DFT results

According to r2SCAN+rVV10, MnCPH6Cl3 (P1, triclinic) has an electrons per atom (filled shells, Cl 3p) of 5.7 and a band centre from the valence band top (filled shells, Cl 3p) of -2.62 eV.